DFT results

compound; space group; system; method; remark; result
Cu3Al2; -; film with its surfaces parallel to the (001) planes, about 8 Å thick ({210} on the underlying cubic axes), with Sn for the outermost Al; PBEsol; -; DOS within ~0.2 eV of EF 0.303 states/eV per atom
FeMnSSe; No. 160; -; PBEsol; -; "DOS within ~0.2 eV of EF 0.490 states/eV per atom; Fermi-surface average of vF 3.086 10⁵ m/s; spin polarization near the Fermi level 46.74 %; largest single-site spin moment (m_max) 3.332 μ_B"
TiTaAl4; No. 38; (010) facet, 7.9 Å film; r²SCAN; -; DOS within ~0.2 eV of EF 0.460 states/eV per atom
MnP-type CrP; Pnma; (001) surface, 5.9 Å film; PBE; -; "DOS within ~0.2 eV of EF 0.950 states/eV per atom; spin polarization near the Fermi level -5.92 %; largest single-site spin moment (m_max) 1.720 μ_B"
HfTiGeSi3; No. 5; (100) facet, 8.6 Å film; r²SCAN; -; DOS within ~0.2 eV of EF 0.416 states/eV per atom
TaNbC2; No. 164; (10-10) facet, 8.1 Å film; PBEsol; -; DOS within ~0.2 eV of EF 0.390 states/eV per atom
IrO2 (iridium oxide); -; film with its surfaces parallel to the (100) planes, about 11 Å thick, with Se for the outermost O; PBEsol; -; DOS within ~0.2 eV of EF 0.678 states/eV per atom
TiTaSi2; No. 71; (100) facet, 3.5 Å film; PBEsol; -; DOS within ~0.2 eV of EF 0.882 states/eV per atom
orthorhombic TiNiSi; No. 62; (010) facet, 5.4 Å film; PBE; -; DOS within ~0.2 eV of EF 1.274 states/eV per atom
Mo (molybdenum); -; film with its surfaces parallel to the (110) planes, about 9 Å thick, with Ta for the outermost Mo; PBEsol; -; DOS within ~0.2 eV of EF 0.679 states/eV per atom
RuNiAl3; No. 107; (100) facet, 7.6 Å film; PBE; -; DOS within ~0.2 eV of EF 0.506 states/eV per atom
Nb2CN; No. 156; -; PBE; -; "DOS within ~0.2 eV of EF 0.693 states/eV per atom; Fermi-surface average of vF 3.761 10⁵ m/s"
Fe4Ni; No. 69; (010) facet, 8.0 Å film; PBE; -; "DOS within ~0.2 eV of EF 0.949 states/eV per atom; spin polarization near the Fermi level -54.80 %; largest single-site spin moment (m_max) 2.833 μ_B"
Ti3CoPd2Ge3; No. 38; -; r²SCAN; -; DOS within ~0.2 eV of EF 0.704 states/eV per atom
Heusler FeCo2Ge; -; (110) facet, 8.1 Å film; PBE; doubtful; DOS within ~0.2 eV of EF 0.536 states/eV per atom
Al3Co; Pm-3m; -; PBE; -; "DOS within ~0.2 eV of EF 0.356 states/eV per atom; Fermi-surface average of vF 5.573 10⁵ m/s"